Computed values

DFT (r2SCAN) gives Sr2HfO4 (strontium hafnium oxide) [Pbam, no. 55] a density of 6.68 g/cm³, a formation energy ΔEcp relative to the most competing phases of 47 meV/atom and a cohesive energy Ec of 6.46 eV atom⁻¹.
r2SCAN+rVV10 gives Rh3Pb2S2 (rhodium lead sulfide) [C2/m, no. 12] a density of 9.57 g/cm³, a formation energy ΔEcp relative to the most competing phases of 43 meV/atom, a cohesive energy Ec of 4.66 eV atom⁻¹ and a DOS at EF of 0.39 per eV per atom. When Rh3Pb2S2 (rhodplumsite, R-3m) is measured, the density is 9.74 g/cm³.
DFT (r2SCAN) gives Pd2AgAl [P4/mmm] a density of 9.59 g/cm³, a formation energy ΔEcp relative to the most competing phases of 2 meV/atom, a cohesive energy Ec of 4.29 eV atom⁻¹ and a DOS at EF of 0.28 per eV per atom.
r2SCAN+rVV10 gives Ca3MgSe4 (calcium magnesium selenide) [P4/mmm, no. 123] a density of 3.90 g/cm³, a formation energy ΔEcp relative to the most competing phases of 34 meV/atom and a cohesive energy Ec of 4.49 eV atom⁻¹.
DFT (r2SCAN) gives ZrRhGe (zirconium rhodium germanide) [Pnma, no. 62] a density of 8.84 g/cm³, a formation energy ΔEcp relative to the most competing phases of -91 meV/atom, a cohesive energy Ec of 6.01 eV atom⁻¹ and a DOS at EF of 0.62 per eV per atom.
r2SCAN+rVV10 predicts that Ag2TeSe2 [C2/m, no. 12] has a density of 6.95 g/cm³, a formation energy ΔEcp relative to the most competing phases of 86 meV/atom, a cohesive energy Ec of 2.85 eV atom⁻¹ and a DOS at EF of 0.21 per eV per atom.
r2SCAN+rVV10 predicts that La3Au2N (lanthanum gold nitride) [Cmcm, no. 63] has a density of 8.88 g/cm³, a formation energy ΔEcp relative to the most competing phases of 38 meV/atom, a cohesive energy Ec of 5.26 eV atom⁻¹ and a DOS at EF of 0.58 per eV per atom.
DFT (r2SCAN) predicts that CdGaSbTe [R3m, no. 160] has a density of 5.62 g/cm³, a formation energy ΔEcp relative to the most competing phases of 44 meV/atom and a cohesive energy Ec of 2.54 eV atom⁻¹.